Simulation summary

Crystal & System & Functional & Remark & Attacked-Ge Bader charge [e] & QTAIM charge of the leaving Se atom [e] & Bader charge of the sulfur from the molecule [e] & Bader charge q(H) of the transferred atom [e] \\
\hline
amorphous-phase GeSe$_{2}$ & reaction Ge-Se + H2S → Ge-SH + H-Se of one molecule with one Ge-Se bond, in the pre-reactive complex for attack at Ge in 4-fold Se coordination, at a typical 2.36 Å bond to a leaving Se that links 2 Ge at an angle of 102° & r2SCAN+rVV10 & a learned potential made the glass & 0.97 & -0.47 & 0.03 & -0.03 \\